Q: What does PET-OMAD-S (machine-learned potential) give for the (111) surface plane of L12 AuCu$_{3}$ (Pm$\bar{3}$m, No. 221) (11.0 Å thick film)?
A: The surface formation energy is 1.38 J/m^2.

Q: What does r2SCAN give for the (001) surface plane of trirutile cobalt tantalate (9.0 Å thick film)?
A: The surface formation energy is 2.31 J/m^2.

Task: estimate the PBEsol result for the (010) surface plane of B$_{2}$FeNi (Pmn2$_{1}$, No. 31) (15.3 Å thick film).
Answer: surface formation energy 2.81 J/m^2

Q: What does PBE give for the (110) surface plane of BNbO$_{4}$ (I4$_{1}$/amd, No. 141) (4.4 Å thick film)?
A: The surface formation energy is 1.19 J/m^2.

Q: What does PET-OMat-S (machine-learned potential) give for the (001) surface of InGaBi2 (P-4m2) (4.7 Å film)?
A: The surface formation energy is 0.17 J/m^2.

Q: What does PBEsol+D3(BJ) give for the (11$\bar{2}$0) surface plane of ordered CdS$_{0.5}$Se$_{0.5}$ (P3m1, No. 156) (6.4 Å thick film) (remark: doubtful: it includes the strain energy of another functional's geometry)?
A: The surface formation energy is 0.55 J/m^2.

Task: estimate the PBE result for the (010) surface of LaPt2GeSi (Pmm2) (10.8 Å film) (remark: doubtful: it includes the strain energy of another functional's geometry).
Answer: surface formation energy 1.07 J/m^2

Task: estimate the PBEsol result for the (100) surface plane of ordered Hf$_{0.4}$Zr$_{0.6}$N (C2/m, No. 12) (4.6 Å thick film).
Answer: surface formation energy 2.88 J/m^2

Task: estimate the PBEsol result for the (001) surface plane of B20 cobalt monosilicide (P2$_{1}$3, No. 198) (6.6 Å thick film).
Answer: surface formation energy 2.23 J/m^2

Task: estimate the PET-MAD-S 1.6 (machine-learned potential) result for the (11$\bar{2}$0) surface plane of CdPbSTe (R3m, No. 160) (8.5 Å thick film).
Answer: surface formation energy 0.22 J/m^2

Q: What does r2SCAN give for the (10$\bar{1}$1) surface plane of boron subphosphide (B$_{6}$P) (R$\bar{3}$m, No. 166) (9.5 Å thick film)?
A: The surface formation energy is 3.51 J/m^2.

Q: What does PET-OMat-S (machine-learned potential) give for the (11$\bar{2}$0) surface plane of CoFe (R$\bar{3}$m, No. 166) (6.3 Å thick film)?
A: The surface formation energy is 2.45 J/m^2.